- LaMn2Al2C in P4/mmm, neutral lanthanum vacancy, 24-atom cell: HISS (remark: doubtful) net spin magnetic moment per cell 22.18 μ_B
- Cs2AgAs in Cmcm, neutral cesium vacancy, 32-atom cell: TASK net spin magnetic moment per cell 0.994 μ_B, largest atomic spin magnetic moment 0.066 μ_B
- V2CrB6 in P6/mmm, zirconium-on-vanadium substitution, 1 in 12: r²SCAN (remark: doubtful) net spin magnetic moment per cell 9.464 μ_B
- CmO2 in Fm-3m, yttrium-on-Cm substitution, 1 in 8: LDA+U net spin magnetic moment per cell 41 μ_B, largest atomic spin magnetic moment 6.018 μ_B
- ferroelectric LiNbO3 in R3c, zinc-on-lithium substitution, 1 in 8: r²SCAN (remark: doubtful) net spin magnetic moment per cell 0.311 μ_B, largest atomic spin magnetic moment 0.041 μ_B
- Mg4STe3 in Pmn2_1, gold-on-magnesium substitution (site 3 of 3), 1 in 16: GGA-PBEsol net spin magnetic moment per cell 1 μ_B, largest atomic spin magnetic moment 0.194 μ_B
- YSc2AlO6 in R3, neutral Sc vacancy (site 2 of 2), 40-atom cell: r²SCAN net spin magnetic moment per cell 3 μ_B, largest atomic spin magnetic moment 0.453 μ_B
- Mo2SSe3 in Pmm2, iron-on-molybdenum substitution (site 3 of 4), 1 in 8: LAK net spin magnetic moment per cell 2.055 μ_B, largest atomic spin magnetic moment 2.823 μ_B
- Ga3AlB4N8 in Cm, neutral gallium vacancy (site 1 of 2), 32-atom cell: Hartree-Fock net spin magnetic moment per cell 1 μ_B, largest atomic spin magnetic moment 0.714 μ_B
- SnPtO4 in P2/m, neutral Sn vacancy, 24-atom cell: r²SCAN (remark: doubtful) net spin magnetic moment per cell 4.002 μ_B
- SrB4O7 in Pmn2_1, fluorine-on-oxygen substitution (site 3 of 4), 1 in 28: MS0 net spin magnetic moment per cell 1 μ_B, largest atomic spin magnetic moment 0.383 μ_B
- rhombohedral Sb2Te3 in R-3m, Cr substituting for Sb, 1 in 14: r2SCAN+rVV10 net spin magnetic moment per cell 3 μ_B, largest atomic spin magnetic moment 3.309 μ_B